When sodium-doped ZrO2, monoclinic P21/c polymorph, 6.25% cation-site substitution, 4.69% of O sites vacant as compensation (no applied stress, one SQS realization with cell contents Zr30Na2O61) is calculated with r2SCAN+rVV10, the average Bader charge of Na is 0.87 e, the average Bader charge of Zr is 2.67 e and the average Bader charge of O is -1.34 e.